Computed values

crystal & symmetry & system & functional & remark & result \\
\hline
[Si(C$_{2}$O$_{4}$)$_{2}$(OH)(H$_{2}$O)]⁻ in aqueous solution & - & octahedral, singlet, ligand bound by 4 carboxyl O; ligand, in any protonation state: oxalate & B3LYP-D4/C-PCM with no outer waters & - & minimum Si–O_carboxyl bond distance 1.781 Å; maximum bond length d(Si–O) to the ligand's carboxyl oxygen 1.813 Å; length of the Si–O(H) bond 1.679 Å; bond length R(Si–OH₂) 1.902 Å \\
wurtzite GaN co-doped with Zn (33.3% of cation sites) and Nb (16.7% of cation sites) & - & unstressed single-domain crystal, disorder represented by a single Ga$_{24}$Zn$_{16}$Nb$_{8}$N$_{48}$ quasirandom cell & r²SCAN+rVV10 & not checked against measurements & elastic stiffness C$_{11}$ 279 GPa; elastic stiffness C$_{12}$ 131 GPa; elastic stiffness C$_{13}$ 105 GPa; elastic stiffness C$_{33}$ 252 GPa; elastic stiffness C$_{44}$ 67 GPa \\
gas-phase oxidative addition Rh(C2H4)(acac) + Si2H6 → Rh(C2H4)(SiH3)2(acac) & - & acac: acetylacetonate & transition-state theory with Eckart tunneling on ωB97M-V//ωB97X-D3(BJ) & this method missed its lab check on rates; in ωB97M-V at 300 °C it's limited by collisions, so only an upper bound; overstated, as the saddle lies below the reactants; may be far slower at low pressure & high-pressure-limit log₁₀(reaction efficiency per collision) at 100 °C 0.0; high-pressure-limit log₁₀(reaction efficiency per collision) at 200 °C 0.0; high-pressure-limit log₁₀(reaction efficiency per collision) at 300 °C 0.0; high-pressure-limit log₁₀(reaction efficiency per collision) at 400 °C 0.0 \\
bulk solid phase of HfF$_{4}$ & C2/c & etch reaction HfF4(s) + HI(g) → HfF3I(g) + HF(g) & ωB97M-V//r²SCAN+rVV10 & only r2SCAN+rVV10 has a lab check's verdict & overall reaction energy per removed atom 3.09 eV \\